DFT results

tetragonal CaSc₂Mg in P4mm was studied in r2SCAN (remark: metallic, and in good metals electrons carry most of the heat), where its bulk modulus divided by modulus of rigidity equals 1.87, its longitudinal wave speed cL equals 5.34 km s⁻¹, its shear sound velocity equals 2.98 km s⁻¹, its Debye-averaged speed of sound equals 3.32 km s⁻¹, its Debye temperature θD equals 326 K and its κL,min equals 0.68 W/m-K. triclinic CrSO₄·5H₂O in P-1 was studied in r2SCAN+U+rVV10 shifted to the HSE06 gap, where its refractive index extrapolated to infinite wavelength equals 1.53, its high-frequency relative permittivity equals 2.35, its optical constant n at 589 nm equals 1.54, its birefringence in the long-wavelength limit equals 0.017, its birefringence at 589 nm equals 0.017 and its V-number equals 79. Within GW (G0W0@r2SCAN), MgSeO4 in Pnma is found to have a calculated Eg (direct) of 7.26 eV, a renormalisation factor Z at the valence-band maximum of 0.79, a CBM quasiparticle weight Z of 0.84, a calculated band gap including spin-orbit coupling of 7.16 eV and a calculated direct gap Eg,dir with spin-orbit coupling included of 7.26 eV. tetragonal Ti₄Co₅Zn in P4/mmm was studied in r2SCAN, where its cell volume per atom equals 13 Å^3/atom.